Calculated properties

Fe2AgMg3 (P4/mmm, tetragonal); EAM (force field); lowest optical phonon at the zone centre (negative if imaginary) 64.97 cm⁻¹
PdCo3SiGe3 (Cm, monoclinic); MACE-MPA-0 (machine-learned potential); lowest optical phonon at the zone centre (negative if imaginary) 51.67 cm⁻¹
Sc4PdAg3 (P4/mmm, tetragonal); HSE06; lowest optical phonon at the zone centre (negative if imaginary) 59.65 cm⁻¹
Cu2SrSnSe4 (I-42m, tetragonal); PET-MAD-S 1.6 (machine-learned potential); lowest optical phonon at the zone centre (negative if imaginary) 21.92 cm⁻¹
H4Pb2CuO4I2 (P4mm, tetragonal); SevenNet-l3i5 (machine-learned potential); lowest optical phonon at the zone centre (negative if imaginary) 37.60 cm⁻¹
NbCr3Al2C2 (P3m1); PBEsol; lowest optical phonon at the zone centre (negative if imaginary) 96.07 cm⁻¹
BaAu4Sb2 (R-3m, rhombohedral); PET-MAD-S 1.6 (machine-learned potential); lowest optical phonon at the zone centre (negative if imaginary) -31.23 cm⁻¹
Ti2ZnGa3 (Cmmm, orthorhombic); MACE-MPA-0 (machine-learned potential); lowest optical phonon at the zone centre (negative if imaginary) 110.0 cm⁻¹
C4H12Br4CuN2 (C2/c, monoclinic); SevenNet-0+D3(BJ) (machine-learned potential) (remark: doubtful: it relaxed to a cell whose proportions differ from the given one's by over 8%); lowest optical phonon at the zone centre (negative if imaginary) 23.41 cm⁻¹
ThFe2Si2 (I4/mmm, tetragonal); r2SCAN; lowest optical phonon at the zone centre (negative if imaginary) 129.9 cm⁻¹
C4H5BrN2O (P-1, triclinic), P = 3 GPa; rVV10; lowest optical phonon at the zone centre (negative if imaginary) -51.84 cm⁻¹
C2H6N10S2 (P-1, triclinic), P = 3 GPa; PET-OMat-S+D3(BJ) (machine-learned potential); lowest optical phonon at the zone centre (negative if imaginary) 115.1 cm⁻¹